Calculated properties

ωB97M-V//ωB97X-D3(BJ) predicts that the gas-phase dissociation Zr(vinyl)4⁻ → Zr(vinyl)3 + C2H3⁻ (remark: not checked against measurements) has a 0 K dissociation energy of 3.06 eV.
harmonic transition-state theory on rev-vdW-DF2 predicts that the reaction CH2N* → HCN* + H* on Si-terminated ZrSi2(021) (axes c < a < b) (remark: this method missed its lab check on barriers) has a log10 of the rate constant of the forward reaction in s⁻¹ at 200 °C of 1.8, a log10 of the rate constant of the forward reaction in s⁻¹ at 300 °C of 3.8, a log10 of the rate constant of the forward reaction in s⁻¹ at 400 °C of 5.1 and a log10 of the backward rate constant in site⁻¹ s⁻¹ at 300 °C and unit coverages of 4.8.